gas-phase dissociation Ge(dmamp)⁻ (rearranged) → Ge⁻ + dmamp, dmamp: 1-dimethylamino-2-methyl-2-propoxo by ωB97M-V//ωB97X-D3(BJ) (remark: not checked against measurements) → dissociation energy at 0 K 3.21 eV
removal of one neutral hydrogen atom from CHClBr⁺ in vacuum to leave CClBr⁺ by ωB97M-V//ωB97X-D3(BJ) (remark: not checked against measurements) → dissociation energy at 0 K 4.53 eV
the gas-phase dissociation SiMe(OH)⁻ → Si(OH) + CH3⁻ by ωB97M-V//ωB97X-D3(BJ) (remark: not checked against measurements; more diffuse functions might bind the anion more; the ion is at best metastable) → dissociation energy at 0 K 3.10 eV
gas-phase dissociation Et2S2⁻ → CH3CHSSCH2CH3 + H⁻, parent molecule: diethyl disulfide by ωB97M-V//ωB97X-D3(BJ) (remark: not checked against measurements) → dissociation energy at 0 K 3.37 eV